First-principles data

Within r2SCAN+U, La6Cr6O17 (C2) is found to have a shear modulus of 92 GPa and a Young's modulus of 233 GPa. AgAu6Zn2Al (P4/mmm) was studied in HSE06 hybrid DFT, where its calculated VBM–CBM gap equals 0.00 eV. KCuNiF6 (P2/m) was studied in r2SCAN+U, where its maximum local magnetic moment equals 1.63 Bohr magnetons, its saturation magnetic polarisation J_s equals 0.00 T, its magnitude of the spin polarization at the Fermi level equals 0.00 % and its energy gain of the FM state over the most stable alternative spin configuration equals -115 meV per magnetic atom. Sc2Te3 (Immm) was studied in r2SCAN+rVV10, where its formation enthalpy equals -1.41 eV/atom. Within r2SCAN meta-GGA, Zn2ZrO4 (Pnnm) is found to have a volume of 12.1 A^3/atom. Within r2SCAN meta-GGA, OsNbO4 (I4_1md) is found to have a formation enthalpy of -2.00 eV/atom. the BiOsWO7(001) surface (P2_1) was studied in r2SCAN meta-GGA, where its IP equals 6.78 eV. Within r2SCAN+U, VO(OH) (Pc) is found to have a shear modulus of 95 GPa and a Young's modulus of 237 GPa. The (210) surface of Sc4Pt4BiSb3 (P-43m) was studied in r2SCAN meta-GGA, where its surface energy σ equals 1.40 J/m2. Within r2SCAN meta-GGA, the Y6Ni2Ag(110) surface (Immm) (no spin) (remark: perhaps lowered by a distortion) is found to have a surface energy σ of 0.97 J/m2. Within r2SCAN meta-GGA, the (01-13) surface of MgZr2CN2 (P-3m1) is found to have a surface energy σ of 1.62 J/m2. Within r2SCAN+rVV10, CuCoAuSe3 (P2_1/c) (no spin) is found to have a D_calc of 8.86 g/cm³, an energy of cohesion of 3.69 eV/atom and a density of states at the Fermi energy of 0.523 per eV per atom.